Computed values

In₇N₃P₃As [Cm]
functional: r2SCAN meta-GGA
formation energy: -0.14 eV atom⁻¹

In₃AuZr₄ [P4/mmm]
functional: DFT (PBEsol)
formation energy: -0.44 eV atom⁻¹

FeGa₃N₄ [P-43m]
functional: MACE-MPA-0 (machine-learned potential)
remark: not the ground state
formation energy: -0.23 eV atom⁻¹

Ti2Mo2AlC3 [P3m1]
functional: DFT (PBEsol)
formation energy: -0.54 eV atom⁻¹

Al₂Fe₃Si [P6₃/mmc]
functional: r2SCAN meta-GGA
formation energy: -0.25 eV atom⁻¹

Rb4CaCdSn2 [C2/m]
functional: LAK
remark: doubtful: it includes the strain energy of another functional's geometry
formation energy: -0.21 eV atom⁻¹

Pd3Ni3GeSi2 [P-62m]
functional: r2SCAN meta-GGA
formation energy: -0.52 eV atom⁻¹

WZrPdSe₆ [Cm], 2D form, 1L
functional: rVV10
formation energy: -0.47 eV atom⁻¹

Zn₂Ca₂Sr₃Ba₅ [Imm2]
functional: r2SCAN meta-GGA
formation energy: -0.05 eV atom⁻¹

Ga2Al8P4Sb5As [C2]
functional: HSE06 hybrid DFT
formation energy: -0.40 eV atom⁻¹

In₄AuPd [P4/mmm]
functional: DFT-LDA
remark: doubtful: it includes the strain energy of another functional's geometry
formation energy: -0.35 eV atom⁻¹

Ga₃CuPd₄Sr₂ [P-4m2]
functional: LAK
remark: doubtful: it includes the strain energy of another functional's geometry
formation energy: -0.59 eV atom⁻¹

MgSc3In [Cmcm]
functional: vdW-DF-cx
remark: doubtful: it includes the strain energy of another functional's geometry
formation energy: -0.24 eV atom⁻¹

BiPbO₂F [P2₁/m]
functional: r2SCAN meta-GGA
formation energy: -1.66 eV atom⁻¹

AlGa₂In₂Sb₅ [I-4m2]
functional: r²SCAN+D3(BJ)
remark: doubtful: it includes the strain energy of another functional's geometry
formation energy: -0.19 eV atom⁻¹

CrAgO₃F [C2/m]
functional: r²SCAN+rVV10
formation energy: -1.57 eV atom⁻¹

NbTaLi₆O₈ [Pm]
functional: DFT (PBEsol)
formation energy: -2.51 eV atom⁻¹

Y3LuN2Bi2 [Imma]
functional: r2SCAN meta-GGA
formation energy: -1.51 eV atom⁻¹

AlMnTe₄ [P2/m]
functional: optB88-vdW
remark: doubtful: it includes the strain energy of another functional's geometry
formation energy: -0.25 eV atom⁻¹

Hg₂Cd₃S₂Te₃ [Cm]
functional: PET-OMat-S (machine-learned potential)
formation energy: -0.34 eV atom⁻¹

CaNiSi3 [I4mm]
functional: DFT (PBEsol)
formation energy: -0.57 eV atom⁻¹

Sc₃Se [Cmcm]
functional: r2SCAN meta-GGA
formation energy: -0.91 eV atom⁻¹

Ta₂PtS₂Se₄ [C2/m], 2D form, 1L
functional: r²SCAN-L
remark: doubtful: it includes the strain energy of another functional's geometry
formation energy: -0.80 eV atom⁻¹

Zr₄Se₃Te₅ [Pm], 2D form, 1L
functional: MACE-MPA-0 (machine-learned potential)
remark: doubtful: it includes the strain energy of another functional's geometry
formation energy: -1.08 eV atom⁻¹